Calculated properties

Compound, Symmetry, Case, Method, Remark, Result
Mn6Nb7, R-3m, "(10-11) slab, d_slab = 8.4 Å", PET-OMat-S (machine-learned potential), -, surface energy 2.57 J m⁻²
AlBiO6Ru2, R3, "In_{Al} center, substituted fraction x = 1/4", AM05, doubtful: it includes the strain energy of another functional's geometry, energy of substitution 3.60 eV
AgCN4H4, P-1, "Hg_{Ag} center, substituted fraction x = 1/4", HSE06+D3(BJ), -, calculated width of the largest electronic gap close to EF 2.440 eV; calculated gap between the highest occupied and lowest unoccupied levels 0.000 eV
Mn2W, Fd-3m, "Ti_{Mn} center, substituted fraction x = 1/16", OFR2, -, electronic DOS in a window of about ±0.4 eV centered on the Fermi energy 1.322 states/eV per atom
Ag6AuZn2, C2/m, -, vdW-DF2, doubtful: it includes the strain energy of another functional's geometry, enthalpy of formation 0.07 eV atom⁻¹
CoNa3O2, P42/mnm, "Mg_{Na} center (11-fold site), substituted fraction x = 1/24", HLE16, -, total magnetization of the cell 17 μ_B; maximum local spin moment 2.003 μ_B
ordered Sr0.5Ca1.5Zn, P4mm, "(110) slab, d_slab = 10.5 Å", optPBE-vdW, doubtful: it includes the strain energy of another functional's geometry, surface energy 0.58 J m⁻²
Mo4Nb, Fmmm, "(010) slab, d_slab = 6.7 Å", r²SCAN+SOC, -, electronic DOS in a window of about ±0.2 eV centered on the Fermi energy 0.887 states/eV per atom
Ir3Sc4, R-3m, "La_{Sc} center (7-fold site), substituted fraction x = 1/16", HSE03, -, electronic DOS in a window of about ±0.4 eV centered on the Fermi energy 0.443 states/eV per atom
TaNbV2O6, R3, "W substituting for Ta, 1 in 4", r2SCAN, -, electronic DOS in a window of about ±0.4 eV centered on the Fermi energy 0.233 states/eV per atom; near-EF spin polarization -54.16 %; total magnetization of the cell 15 μ_B; maximum local spin moment 2.136 μ_B
Al2In2NP3, P3m1, "neutral v_{In} center (next to 3 N and 1 P), supercell size: 32 atoms", PBEsol, "doubtful: the moment doesn't fit the electron count, so bands are partly filled on this k-mesh", total magnetization of the cell 1.444 μ_B; maximum local spin moment 0.486 μ_B
IrPtSi2Zr2, Pmn21, "(100) slab, d_slab = 5.8 Å", optB88-vdW, -, calculated bandgap 0.00 eV